{"formula": "Cu (111), bare", "case": "reaction Hf(MeCp)2Me2 → C14H19Hf* + H* (by C-H scission; Hf(MeCp)2Me2 = dimethylbis(methylcyclopentadienyl)hafnium), 1.48 nm² surface unit cell", "xc": "r2SCAN+rVV10", "d_TS(C–H) of the bond cleaved in the reaction [Å]": 1.65, "minimum possible magnitude of the transition state's imaginary frequency [1/cm]": 1175, "zero-point correction to the TS energy referenced to the separated reactants [eV]": -0.23}
{"formula": "W (110), bare", "case": "reaction HfCp(NMe2)3 → C11H22HfN3* + H* (by C-H scission; HfCp(NMe2)3 = (cyclopentadienyl)tris(dimethylamido)hafnium) at a full inhibitor layer of 1-octanethiol (bound by OctSH → C8H17S* + ½ H2; 6.1 per nm²), lateral cell area 1.48 nm², under 10 Pa of gas", "xc": "transition-state theory on r2SCAN+rVV10", "remark": "not checked against measurements; from a constrained structure, not a true saddle; the inhibitors move aside, over an unknown barrier; with estimated vibrations", "base-10 logarithm of the Arrhenius A factor for reaction from the adsorbed precursor state in s⁻¹ at 250 °C": 8.2, "decadic logarithm of the rate coefficient in s⁻¹ for reaction out of the adsorbed state at 250 °C": -116.1}
{"formula": "pristine TiN(100)", "case": "reaction [C2H5S]* + Ru(tmm)(CO)3 → [C2H5S]Ru(tmm)(CO)2* + CO (Ru(tmm)(CO)3 = tricarbonyl(trimethylenemethane)ruthenium) at a full inhibitor layer of diethyl sulfide (bound by Et2S → C2H5S* + C2H5*; 2.2 per nm²), 1.78 nm² surface unit cell", "xc": "r2SCAN+rVV10", "remark": "an unconfirmed saddle", "Ru–S distance between the reacting atoms in the transition state [Å]": 3.04, "Ru–C distance between the reacting atoms in the transition state [Å]": 2.46}
{"formula": "amorphous SiO₂ surface with an OH density of 4.1 nm⁻²", "case": "reaction [C6H5O3P]H* + MoO2Cl2 → [C6H5O3P]MoO2Cl* + HCl at a full inhibitor layer of phenylphosphonic acid (bound by PhPO3H2 + OH* → PC6H6O3* + H2O; 3.4 per nm²), less one molecule per cell,, 1.45 nm² surface unit cell", "xc": "HSE06-D3(BJ)//r2SCAN+rVV10", "remark": "not checked against measurements; one patch of a glass that a learned potential made; the slab has a lower form", "energy of the transition state with respect to the separated reactants [eV]": -0.46, "activation energy from the adsorbed state [eV]": 1.08}